{"formula": "dissociation of adsorbed SiHCl3 into adsorbed SiHCl2 and adsorbed Cl on Ni-terminated δ-Ni2Si(100), axes ordered b < a < c, at a PF3 precoverage of 2.9 nm⁻²", "case": "slab area 1.05 × 10⁻¹⁴ cm² per cell", "xc": "rev-vdW-DF2", "remark": "not checked against measurements; the layer rearranges into a higher form than its reference, and a lower one may exist; an adsorbed state may be short-lived; it may split as it lands", "reaction energy (each species adsorbed separately) [eV]": -0.71}
{"formula": "otherwise clean InAs(110)", "case": "reaction PH2* → PH* + H* (decomposition of an adsorbed fragment; the group's H moves to a surface As atom that is three or more bonds from its site) at two bonded surface atoms (In-PH2 and As-H), 1.57 nm² cell", "xc": "RPBE//r²SCAN+rVV10", "remark": "not checked against measurements; the surface rearranged as it relaxed", "reaction energy [eV]": 1.17}
{"formula": "the reaction cyclo[CH2CH2CH2CH2CH2CH2CH2CH2]* → cyclo[CH2CH2CH2CH2CH2CH2CH2CH]* + H* on Al/Cu-terminated θ-CuAl2(101)", "xc": "RPBE//rev-vdW-DF2", "remark": "not checked against measurements", "reaction energy (each species adsorbed separately) [eV]": 0.47}
{"formula": "hydroxylated hexagonal La2O3(0001) surface with 10.0 OH/nm²", "case": "reaction OH* + phenol → OPh* + H2O (surface group's replacement), slab model with a 1.20 nm² lateral cell", "xc": "r²SCAN+rVV10", "remark": "not checked against measurements; the product isn't quite the equation's", "reaction energy (from the separated reactants to the separated products) [eV]": -0.62, "reaction energy (from the separated reactants to the adsorbed products, before desorption) [eV]": -1.32, "desorption energy of the gaseous product [eV]": 0.71}
{"formula": "surface step AlH3F* + RuF4* → RuHF4* + AlH2F* on the Al/Ru-terminated (110) face of RuAl", "xc": "RPBE//rev-vdW-DF2", "remark": "this method puts whole depositions too far uphill", "reaction energy (each species adsorbed separately) [eV]": -0.51}
{"formula": "CuCl(110)", "case": "ligand transfer Cl* + Zn(C2H5)2 → C2H5* + ZnCl(C2H5), which hands C2H5 to a top Cu atom (originally bonded to 3 Cl), 1.60 nm² cell", "xc": "r²SCAN+rVV10", "remark": "not checked against measurements; other bonds change too; the product has a lower form; the whole slab distorted, so it may not be the real surface", "reaction energy (from the separated reactants to the separated products) [eV]": 0.72, "desorption energy of the gaseous product [eV]": 1.13}
{"formula": "reaction Ir(EtCp)(cod)* → Ir(cyclo[C(CH2CH2)CHCHCHCH])(cod)* + H* on Ir(100)", "case": "cod: 1,5-cyclooctadiene", "xc": "RPBE//rev-vdW-DF2", "remark": "this method puts whole depositions too far uphill; an adsorbate's ring lies on the surface, and has nearly left its metal", "reaction energy (each species adsorbed separately) [eV]": -1.90}
{"formula": "bond cleavage in CH3OH* to yield CH2OH* and H* on Mo(110) with an acetylacetonate adlayer of 2.3 ligands nm⁻²", "case": "1.75 nm² cell, acac: acetylacetonate", "xc": "RPBE//rev-vdW-DF2", "remark": "not checked against measurements; the layer has a lower arrangement that the search missed", "reaction energy (each species adsorbed separately) [eV]": 0.21}